Simulation summary

Calculations on a free-standing (111) slab of monoclinic (P21/c) Hf0.5Zr0.5O2 with 5 cation layers (Hf and Zr in alternate planes, with 3 HCl taken up on each face per 49 Å² cell) with r²SCAN+rVV10 (remark: not checked against measurements; sensitive to the arrangement of H) yield a mean bond distance of OH bridging 2 cations on the side with the higher vacuum level of 2.11 Å, an average partial charge (Bader) on OH attached to 2 cations on the face where the vacuum level is higher of -0.67 e, a mean bond distance of OH bridging 3 cations on the side with the higher vacuum level of 2.20 Å and an average partial charge (Bader) on OH attached to 3 cations on the face where the vacuum level is higher of -0.67 e.
With r²SCAN+rVV10, we obtain for Au_4 cluster on the clean Ti-terminated TiN(111) surface (unreacted with the surface) (remark: this method missed its lab check; the program warned about an electronic state; the slab's magnetism may be an artefact) an energy of the heaped or upright form less the flat-lying form of 1.55 eV.